DFT results

At the PBEsol level, rhombohedral ordered Mg0.5Hg0.25Zn0.25S (No. 160) (R3m order with 10% unlike pairs) shows a formation energy of -0.93 eV/atom.
At the HSE06 level, rhombohedral Mn2Pd4InBi (No. 166) (remark: doubtful: it includes the strain energy of another functional's geometry) shows a formation energy of -0.64 eV/atom.
At the rSCAN level, PtTiGeSi (P4mm) shows a formation energy of -0.43 eV/atom.
At the PET-OMat-S (machine-learned potential) level, orthorhombic FeCoPtNi5 (No. 25) shows a formation energy of -0.07 eV/atom.
According to RPA@r2SCAN, NbN (Cmcm) has a formation energy of -1.05 eV/atom. When NbN (phase not stated) is measured, the formation enthalpy is -59 kcal/mol (298 K).
At the PET-MAD-S 1.6 (machine-learned potential) level, triclinic Pd2Au5AgHg (No. 2) (P-1 order with 100% unlike pairs) shows a formation energy of -0.06 eV/atom.
According to LDA, monoclinic GaAl5P4As2 (No. 8) has a formation energy of -0.55 eV/atom.
At the PET-OMat-S (machine-learned potential) level, Cs4AuH3 (Fmmm) (Fmm2 order) shows a formation energy of -0.19 eV/atom.